DFT results

SnZrO4 (No. 7) by GW (G0W0 from PBE) → calculated direct gap E_g,dir 4.701 eV
TaPb2ScO6 (No. 38) by DFT-PBEsol → formation energy -2.44 eV/atom
MgZn4O5 (C2/m), +2.25% uniaxial strain along [001] by DFT-PBEsol → energy difference ΔE with respect to the unstrained lattice 3.686 meV/atom, axial stress under uniaxial loading (tensile positive) 5.507 GPa
Hf4CN3 (Cmmm), +0.75% uniaxial strain along [010] by DFT-PBEsol → longest N–X distance (X = first-shell neighbor) 2.299 Å, avg. transverse strain ε_T -0.119 %